Compound & Space group & Theory & Remark & Result \\
\hline
tetragonal AlMnSi & I4mm, #107 & r²SCAN shifted to the HSE06 gap & - & computed onset–gap separation (E_onset − E_gap) 0.35 eV; threshold energy for direct absorption of 10 per micrometer 2.94 eV; coefficient of direct absorption for 589 nm light 0.00 per μm; theoretical maximum power conversion efficiency of a 0.5 μm thick solar cell from direct absorption 11.9 % \\
Ti4NbMn & C2/m & DFT-r2SCAN & - & Ti 3d partial density of states at the Fermi level per eV per Ti atom 0.75; Nb 4d partial density of states at the Fermi level per eV per Nb atom 0.70; Mn 3d partial density of states at the Fermi level per eV per Mn atom 0.32 \\
cubic K2Mn2O12S3 & - & r²SCAN+U & - & occupation n_2p per O atom 5.0; VBM-referenced center of mass of the occupied O 2p partial DOS -3.85 eV \\
triclinic Ag3Cu2Se4 & P-1, #2 & DFT-r2SCAN & - & Drude plasma frequency 2.61 eV; rms Fermi velocity ⟨v_F²⟩^(1/2) 3.08 ×10⁵ m/s; ρ_0 × λ 24.6 ×10⁻¹⁶ Ω m²; minimum unscreened plasma frequency 2.13 eV; maximum plasma frequency 3.00 eV; resistivity–mean free path product along the best axis 19.5 ×10⁻¹⁶ Ω m² \\
monoclinic Pb3(PO4)2 (lead orthophosphate) & C2/c, #15 & DFT-r2SCAN & - & effective mass of holes in the b direction 1.1 m₀; m_h* at 13° from [101] 1.3 m₀; [10−1] hole mass 7.7 m₀ \\
anosovite-type tritantalum pentanitride & - & DFT-r2SCAN & - & hole effective mass along the c axis 0.49 m₀; effective mass of holes in the b direction 0.68 m₀; effective hole mass parallel to a 0.77 m₀ \\
monoclinic PaRb2Te4U & P2/m, #10 & r²SCAN+rVV10 & - & magnetic moment per atom 0.0 μ_B/atom \\
monoclinic Bi3Mg2Ni3V & Cc, #9 & DFT-r2SCAN & - & electric field gradient V_zz at V -0.79 ×10²¹ V/m²; vanadium electric field gradient (EFG) asymmetry parameter 0.19; V NQCC (absolute value) 0.999 MHz; max. NQR freq. (V) 0.213 MHz \\
hexagonal InLaS2 & P63/mmc, #194 & r²SCAN+rVV10 & - & modulus of elasticity in shear 18.0 GPa; tensile modulus 47.5 GPa; Poisson's ratio 0.32; D_calc 4.62 g/cm^3; bulk modulus −V(∂P/∂V) 43.5 GPa; A_U 0.02 \\
tetragonal La2P4Rh3Zn & P-4m2, #115 & DFT-r2SCAN & - & Drude plasma frequency 4.05 eV; rms Fermi velocity ⟨v_F²⟩^(1/2) 5.88 ×10⁵ m/s; ρ_0 × λ 18.3 ×10⁻¹⁶ Ω m²; minimum unscreened plasma frequency 2.47 eV; maximum plasma frequency 4.64 eV; resistivity–mean free path product along the best axis 14.1 ×10⁻¹⁶ Ω m² \\
tetragonal BiFMgO2 & P4mm, #99 & DFT-r2SCAN & - & VB1–VB2 splitting 0.01 eV \\
rhombohedral Ba6N2Te3 & R-3c, #167 & r²SCAN+rVV10 shifted to the HSE06 gap & - & computed onset–gap separation (E_onset − E_gap) 0.18 eV; threshold energy for direct absorption of 10 per micrometer 2.86 eV; coefficient of direct absorption for 589 nm light 0.00 per μm; theoretical maximum power conversion efficiency of a 0.5 μm thick solar cell from direct absorption 10.3 % \\
hexagonal Ir2Mg3RhY3 & P-62m, #189 & DFT-r2SCAN & - & average Y Bader charge 1.62 e; average Mg Bader charge 1.44 e; average Rh Bader charge -3.36 e; average Ir Bader charge -2.92 e \\
tetragonal AlCr4V & P4/mmm, #123 & DFT-r2SCAN & - & interband part of Im ε(ω) at a photon energy of 0.5 eV 15; interband part of Im ε(ω) at a photon energy of 0.75 eV 7.4; interband part of Im ε(ω) at a photon energy of 1 eV 12; interband part of Im ε(ω) at a photon energy of 1.25 eV 19; interband part of Im ε(ω) at a photon energy of 1.5 eV 24; interband part of Im ε(ω) at a photon energy of 2 eV 24 \\
monoclinic Cl7Na3Tc & Cm, #8 & r²SCAN+rVV10 shifted to the HSE06 gap & - & threshold energy for direct absorption of 1 per micrometer 3.21 eV; computed onset–gap separation (E_onset − E_gap) 0.04 eV; threshold energy for direct absorption of 10 per micrometer 3.38 eV; coefficient of direct absorption for 589 nm light 0.00 per μm; theoretical maximum power conversion efficiency of a 0.5 μm thick solar cell from direct absorption 2.6 % \\
tetragonal MnPdTi2 & P4/mmm, #123 & DFT-r2SCAN & metallic, and in good metals electrons carry most of the heat & ratio of bulk modulus to shear modulus 3.05; speed of longitudinal sound waves 5.91 km/s; transverse acoustic velocity 2.82 km/s; Debye velocity 3.18 km/s; T_Debye 390 K; minimum lattice thermal conductivity κ_min 1.1 W m-1 K-1 \\